Calculated properties

According to r2SCAN+U, HoCrO3 (Pnma) (at 300 K) has a third- to second-order force ratio F3/F2 in percent at classical thermal displacements of 14, a % of heat-carrying phonon scattering from 4ph processes of 8 and a tunnelling contribution as a percentage of thermal conductivity of 4. According to r2SCAN+U, Ca3Cr2Si3O12 (Ia-3d) has a Ca-projected ⟨ωph⟩ of 239 cm-1, a Cr-projected ⟨ωph⟩ of 322 cm-1, a Si-projected ⟨ωph⟩ of 577 cm-1 and an O-projected ⟨ωph⟩ of 505 cm-1.